Simulation summary

Compound; Space group; Case; Theory; Remark; Specific surface energy [J m-2]
MgNiIr5CdB2(210) slab; No. 65; NM calculation; r2SCAN+U; perhaps lowered by a distortion; 2.0
MgRh2Sn2(10-10) slab; No. 164; -; r2SCAN; -; 1.2
CaY2Se4; I-42d; (213) surface; r2SCAN+rVV10; perhaps lowered by a distortion; 0.8
Ag2ZnSnS4(213) slab; No. 82; -; r2SCAN+rVV10; may be polar; 0.7
NiPd7In2Al2; Pm; (10-2) surface, no spin; r2SCAN+rVV10; -; 1.8
CsPaO3(310) slab; No. 221; -; r2SCAN+rVV10; -; 1.0
BaBe2As2(110) slab; No. 140; -; r2SCAN+rVV10; -; 0.7
Sr2TaN3; Cmcm; (101) surface; r2SCAN; -; 1.0
ScPa3N4(111) slab; No. 129; -; r2SCAN; -; 1.8
Hf2ZrTi2Os5Ir5Al5(21-1) slab; No. 5; -; r2SCAN; may be polar; 2.9
LuAlO3(111) slab; No. 11; -; r2SCAN; -; 1.4
YAl3Te6; P-31c; (3-1-21) surface; r2SCAN+rVV10; -; 0.3